{"compound": "Hf₄Fe₅Al", "space_group": "P4/mmm, No. 123", "method": "DFT-r2SCAN", "average volume per atom [Å3/atom]": 15}